DFT results

Ti diffusion along the Σ7 (21-30)[0001] symmetric tilt grain boundary in hcp Ru by r²SCAN (remark: this method missed its lab check) -> segregation energy, E_seg, with respect to the most stable bulk site in Ru (negative for attraction) -0.97 eV